Calculated properties

LaScZn3 (space group Cmcm)
functional: r2SCAN meta-GGA
cell volume per atom: 21 A^3/atom

Bi7Sb5 (space group Cm)
functional: r²SCAN+rVV10
enthalpy of formation: 0.0 eV atom⁻¹